When a C atom (in C5H2F6O2; bonded to O and 2 C, and to O of the surface) of reacted hexafluoroacetylacetone (enol) (turned into C5H3F6O3 (with OH from the slab, on Ge)) on germanium (100) surface (2×1) whose dimers each carry one hydrogen atom and one OH group, with all the groups on the same side of the row (surface concentration Γ = 0.78 nm⁻²) is calculated with r2SCAN on r2SCAN+rVV10 geometries (remark: other products may be lower), the Q_Bader of C (ground state) is 1.15 e, the Bader charge of C with the core hole (hole charge included) is 0.00 e and the Bader electrons gained by the adsorbate upon core-hole creation (overestimates the charge transfer) is 0.70.
We ran r2SCAN on r2SCAN+rVV10 geometries on a C atom (bonded to 2 H, N and C; one of 6 alike) of intact adsorbed Ta(NtBu)(NEt2)3 on amorphous Al2O3 with 7.2 OH groups/nm² (surface concentration Γ = 0.45 nm⁻²) (remark: one small patch, and a learned potential made the glass; the surface is metastable, as it has a lower form; at best metastable, as a reacted form is lower) and found that its Q_Bader of C (ground state) is 0.47 e, its Bader charge of C with the core hole (hole charge included) is -0.74 e, its Bader electrons gained by the adsorbate upon core-hole creation (overestimates the charge transfer) is 0.05 and its max–min spread in initial-state C 1s chemical shifts among like atoms is 0.47 eV.
When a C atom (bonded to 2 O) of intact adsorbed CO2 on amorphous HfO2 bearing 6.7 fluorine atoms per square nanometer (surface concentration Γ = 0.84 nm⁻²) is calculated with r2SCAN on r2SCAN+rVV10 geometries (remark: one small patch, and a learned potential made the glass; the surface is metastable, as it has a lower form; a bond of the surface opens), the Q_Bader of C (ground state) is 2.27 e.
We ran r2SCAN on r2SCAN+rVV10 geometries on a C atom (in C8H24HfN4; bonded to 3 H and N; C-N 1.48 Å; one of 2 alike) of reacted Hf(NMe2)4 (turned into C8H24ClHfN4 (with Cl from the slab, on Si)) on Cl-terminated Si0.5Ge0.5(100)-(2×1) (one Cl per dimer atom) (surface concentration Γ = 0.82 nm⁻²) (remark: one random arrangement of the alloy; other products may be lower) and found that its Q_Bader of C (ground state) is 0.24 e, its Bader charge of C with the core hole (hole charge included) is -0.81 e, its Bader electrons gained by the adsorbate upon core-hole creation (overestimates the charge transfer) is 0.17 and its max–min spread in initial-state C 1s chemical shifts among like atoms is 0.18 eV.
We ran r2SCAN on r2SCAN+rVV10 geometries on a C atom (in C2H5; bonded to 2 H and C, and to 3 Ta of the surface) of reacted ZnEt2 (split into C2H5Zn (on Ta) and C2H5 (on Ta)) on bare Ta(110) (coverage 0.81 per nm²) (remark: other products may be lower) and found that its Q_Bader of C (ground state) is -0.60 e, its Bader charge of C with the core hole (hole charge included) is -1.27 e and its Bader electrons gained by the adsorbate upon core-hole creation (overestimates the charge transfer) is 0.63.
When a C atom (in C5H16NSi2; bonded to 3 H and Si; one of 5 alike) of reacted SiMe3(NHSiMe3) (split into C5H16NSi2 (on Co) and CH3 (on Co)) on pristine Co(0001) (surface concentration Γ = 0.68 nm⁻²) is calculated with r2SCAN on r2SCAN+rVV10 geometries (remark: other products may be lower), the Q_Bader of C (ground state) is -0.72 e, the Bader charge of C with the core hole (hole charge included) is -1.39 e, the Bader electrons gained by the adsorbate upon core-hole creation (overestimates the charge transfer) is 0.58 and the max–min spread in initial-state C 1s chemical shifts among like atoms is 0.17 eV.
We ran r2SCAN on r2SCAN+rVV10 geometries on a C atom (in C8H17FeN2; bonded to 2 N and C) of the adsorbed product of the step O-H* + Fe(iPr-amd)2 → O-Fe(iPr-amd)* + HiPr-amd (iPr-amd = N,N'-diisopropylacetamidinato) on (101)-oriented α-cristobalite SiO2 with a single-silanol surface concentration of 4.9 × 10¹⁴ cm⁻² (surface concentration Γ = 0.61 nm⁻²) (remark: the product may have lower forms; less sure, as electrons probably drifted into a level that the hole pulls down) and found that its Bader charge of C with the core hole (hole charge included) is -0.21 e and its Bader electrons gained by the adsorbate upon core-hole creation (overestimates the charge transfer) is 0.16.
We ran r2SCAN on r2SCAN+rVV10 geometries on a C atom (bonded to 3 C and Ru) of intact adsorbed Ru(EtCp)2 on clean NiSi(010) (Pnma setting, b the shortest axis) (surface concentration Γ = 0.44 nm⁻²) (remark: the thin slab distorts; the surface is metastable, as it has a lower form; partly dissociated, with a bond stretched by over 18%) and found that its Q_Bader of C (ground state) is -0.09 e, its Bader charge of C with the core hole (hole charge included) is -1.19 e and its Bader electrons gained by the adsorbate upon core-hole creation (overestimates the charge transfer) is 0.77.
When the V_N–C complex in tantalum nitride in P-62m (C coordinated by 5 Ta) is calculated with r2SCAN meta-GGA, the Bader charge on C is -1.76 e and the C Bader volume is 10.7 Å³.
When a C atom (in C2H6Ga; bonded to 3 H and Ga, and to Al of the surface) of reacted GaMe3 (split into C2H6Ga (on Al and F) and CH3 (on Al)) on AlN(0001) with 3/4 ML of F (1 ML = one per top-layer Al atom) (surface concentration Γ = 1.00 nm⁻²) is calculated with r2SCAN on r2SCAN+rVV10 geometries (remark: the slab has an unscreened polarization field; other products may be lower), the Q_Bader of C (ground state) is -0.67 e, the Bader charge of C with the core hole (hole charge included) is -1.36 e and the Bader electrons gained by the adsorbate upon core-hole creation (overestimates the charge transfer) is 0.17.
We ran r2SCAN on r2SCAN+rVV10 geometries on a C atom (bonded to 3 H and N; C-N 1.49 Å; one of 2 alike) of intact adsorbed ZrCp(NMe2)3 on β-Si3N4 (0001) surface without adsorbates (surface concentration Γ = 0.67 nm⁻²) (remark: the surface is metastable, as it has a lower form; partly dissociated, with a bond stretched by over 18%) and found that its Q_Bader of C (ground state) is 0.30 e, its Bader charge of C with the core hole (hole charge included) is -0.80 e and its Bader electrons gained by the adsorbate upon core-hole creation (overestimates the charge transfer) is 0.18.
When a C atom (bonded to 3 H and N; C-N 1.47 Å; one of 2 alike) of intact adsorbed HfCp(NMe2)3 on hydroxylated (0001) surface of wurtzite ZnO with 5.6 bridging OH groups per nm² (surface concentration Γ = 0.92 nm⁻²) is calculated with r2SCAN on r2SCAN+rVV10 geometries (remark: the slab has an unscreened polarization field; partly dissociated, with a bond stretched by over 18%; a bond of the surface opens), the Q_Bader of C (ground state) is 0.31 e, the Bader charge of C with the core hole (hole charge included) is -0.78 e and the Bader electrons gained by the adsorbate upon core-hole creation (overestimates the charge transfer) is 0.15.
We ran r2SCAN on r2SCAN+rVV10 geometries on a surface C atom (bonded to C and 2 Si; 0.5 Å above the adsorbate-free surface's top heavy atom) beside adsorbed atomic O on bare 4H-polytype SiC(11-20) (surface concentration Γ = 0.93 nm⁻²) (remark: a bond of the surface opens) and found that its Q_Bader of C (ground state) is -1.54 e and its Bader charge of C with the core hole (hole charge included) is -1.63 e.
We ran r2SCAN on r2SCAN+rVV10 geometries on a C atom (in C2H5Zn; bonded to 3 H and C) of the adsorbed product of the step C-H* + ZnEt2 → C-ZnEt* + C2H6 on diamond(111), with one H on each top C atom (surface concentration Γ = 1.14 nm⁻²) (remark: the product may have lower forms) and found that its Q_Bader of C (ground state) is -0.01 e, its Bader charge of C with the core hole (hole charge included) is -1.08 e and its Bader electrons gained by the adsorbate upon core-hole creation (overestimates the charge transfer) is 0.18.
When a C atom (bonded to H, 2 C and Ru; one of 5 alike) of intact adsorbed RuCpEt(CO)2 on pristine W(110) (surface concentration Γ = 0.88 nm⁻²) is calculated with r2SCAN on r2SCAN+rVV10 geometries (remark: a charge-transfer final state, so the main line may lie higher), the Bader charge of C with the core hole (hole charge included) is -1.23 e and the Bader electrons gained by the adsorbate upon core-hole creation (overestimates the charge transfer) is 0.79.
When interstitial C in HfN in Fm-3m (most stable site, C takes a site of N and pushes that atom out, C next to 6 Hf and 1 N, host N displaced off the lattice sites) is calculated with r2SCAN meta-GGA, the Bader charge on C is -1.98 e and the C Bader volume is 12.2 Å³.
We ran r2SCAN on r2SCAN+rVV10 geometries on a C atom (bonded to 2 F, and to N and Ti of the surface) of intact adsorbed CF2 on clean TiN(100) slab (surface concentration Γ = 0.86 nm⁻²) and found that its Q_Bader of C (ground state) is 1.08 e, its Bader charge of C with the core hole (hole charge included) is 0.26 e and its Bader electrons gained by the adsorbate upon core-hole creation (overestimates the charge transfer) is 1.30.
We ran r2SCAN on r2SCAN+rVV10 geometries on a C atom (in C3H9Si; bonded to 3 H and Si; one of 2 alike) of the adsorbed product of the step SiMe3(NMe2) → SiMe3* + NMe2* on pristine Re(0001) (surface concentration Γ = 0.95 nm⁻²) (remark: the product may have lower forms) and found that its Q_Bader of C (ground state) is -0.69 e, its Bader charge of C with the core hole (hole charge included) is -1.38 e, its Bader electrons gained by the adsorbate upon core-hole creation (overestimates the charge transfer) is 0.58 and its max–min spread in initial-state C 1s chemical shifts among like atoms is 0.33 eV.
When a C atom (bonded to 3 H and Al; one of 3 alike) of intact adsorbed AlMe3 on (001)-oriented anatase TiO2 after surface hydroxylation (4.7 × 10¹⁴ terminal OH groups/cm²) (surface concentration Γ = 0.78 nm⁻²) is calculated with r2SCAN on r2SCAN+rVV10 geometries (remark: the real surface's full reconstruction is left out; at best metastable, as a reacted form is lower), the Q_Bader of C (ground state) is -0.62 e, the Bader charge of C with the core hole (hole charge included) is -1.35 e, the Bader electrons gained by the adsorbate upon core-hole creation (overestimates the charge transfer) is 0.08 and the max–min spread in initial-state C 1s chemical shifts among like atoms is 0.08 eV.
When a C atom (in C4H10AlO; bonded to 3 H and C; one of 2 alike) of the adsorbed product of the step AlMe2(OiPr) → AlMe(OiPr)* + Me* on pristine Pt(111) (surface concentration Γ = 0.94 nm⁻²) is calculated with r2SCAN on r2SCAN+rVV10 geometries (remark: the program warned about the relaxation's electronic state; the product may have lower forms), the Q_Bader of C (ground state) is -0.01 e, the Bader charge of C with the core hole (hole charge included) is -1.09 e, the Bader electrons gained by the adsorbate upon core-hole creation (overestimates the charge transfer) is 0.40 and the max–min spread in initial-state C 1s chemical shifts among like atoms is 0.24 eV.
When an additional C atom in a-Ta50Si20N30 (in one cell, at the highest saddle of the easiest endless path, with nearby atoms Si 1.91, Ta 2.11, Ta 2.15, Ta 2.33, Ta 2.53 Å away) is calculated with r2SCAN meta-GGA (remark: a learned potential made the glass), the Bader charge on C is -1.75 e, the estimated carbon partial volume v_C is 4.0 Å³ and the greatest distance moved by a host atom (one of the nitrogen atoms) is 0.17 Å.
We ran r2SCAN meta-GGA on the C-Y pair (C_O–Y_Zr) in ordered Hf0.5Zr0.5O2 in Pc (polar orthorhombic phase, Hf and Zr in alternate (001) planes, charge +1, on the O site with 2 Zr at 2.04 to 2.16 Å and 1 Hf at 2.13 Å, atom: C with 2 O at 1.49 to 1.50 Å, 2 Hf at 2.11 to 2.33 Å and 1 Y at 2.60 Å, part of the defect) and found that its QTAIM atomic charge of C in the ground state is -0.07 e.
We ran r2SCAN on r2SCAN+rVV10 geometries on a C atom (in C4H12HfN2; bonded to 3 H and N; one of 4 alike) of the adsorbed product of the step O-H* + O-Hf(NMe2)3* → (O)2Hf(NMe2)2* + HNMe2 (earlier: Hf(NMe2)4 binds at O-H and loses NMe2 as HNMe2) on hydroxylated monoclinic ZrO2(-111), with 4.5 bridging OH per nm² (coverage 0.75 per nm²) (remark: the product may have lower forms) and found that its Q_Bader of C (ground state) is 0.37 e, its Bader charge of C with the core hole (hole charge included) is -0.74 e, its Bader electrons gained by the adsorbate upon core-hole creation (overestimates the charge transfer) is 0.16 and its max–min spread in initial-state C 1s chemical shifts among like atoms is 0.37 eV.
When a C atom (bonded to 3 F and I) of intact adsorbed CF3I on pristine Cu(111) (surface concentration Γ = 1.14 nm⁻²) is calculated with r2SCAN on r2SCAN+rVV10 geometries, the Q_Bader of C (ground state) is 1.82 e, the Bader charge of C with the core hole (hole charge included) is 1.00 e and the Bader electrons gained by the adsorbate upon core-hole creation (overestimates the charge transfer) is 1.04.